First-principles data

With PBEsol (partly with r2SCAN force constants) + T-matrix, we obtain for interstitial Fe in 4H-SiC in P63mc (4H polytype, neutral, 2 unpaired electrons) (remark: not checked against measurements; leaves out scattering by the defect's spin or reorientation; from a small supercell, whose images affect the defect strongly; rough, as its distortion may be an artifact of one k-point) a resonant phonon-scattering frequency of 3.1 THz.
With PBEsol (partly with r2SCAN force constants) + T-matrix, we obtain for the In_B defect in zinc blende BP in F-43m (charge-neutral) (remark: not checked against measurements; from a small supercell, whose images affect the defect strongly) a resonant phonon-scattering frequency of 3.3 THz.
Calculations on O on N's site in β-Si3N4 in P63/m (2c (on the threefold axis) N site, charge -1) with HSE06 (partly with r2SCAN force constants) + T-matrix (remark: not checked against measurements; the defect's scattering is probably a little low; a weak resonance can come from the cell's size; this method makes the pure crystal's conductivity far too high) yield a resonant phonon-scattering frequency of 5.4 THz.
With PBEsol (partly with r2SCAN force constants) + T-matrix, we obtain for the Ta_Si defect in zinc blende GeSi (off-center tantalum in the +1 charge state, interstitial-like with an adjacent vacancy, ordered host model) (remark: not checked against measurements; from a small supercell, whose images affect the defect strongly; the real, disordered material conducts heat much less well; the force constants are rough) a resonant phonon-scattering frequency of 1.5 THz.
With r2SCAN + T-matrix, we obtain for the B_i defect in diamond (C) (charge-neutral, 1 unpaired spin) (remark: not checked against measurements; leaves out scattering by the defect's spin or reorientation) a resonant phonon-scattering frequency of 10 THz.
Calculations on the Co_Si defect in Si (q = -1) with r2SCAN + T-matrix (remark: not checked against measurements; rough, as its electronic state depends on the k-points; its structure depends on the supercell's size) yield a resonant phonon-scattering frequency of 2.4 THz.
With HSE06 (partly with r2SCAN force constants) + T-matrix, we obtain for the Hf_Al defect in Al1 N1 (q = +1) (remark: not checked against measurements; the defect's scattering is probably a little low; a weak resonance can come from the cell's size) a resonant phonon-scattering frequency of 3.0 THz.
Calculations on the Y_Ga defect in Ga1 N1 (charge-neutral) with PBEsol (partly with r2SCAN force constants) + T-matrix (remark: not checked against measurements; from a small supercell, whose images affect the defect strongly) yield a resonant phonon-scattering frequency of 3.1 THz.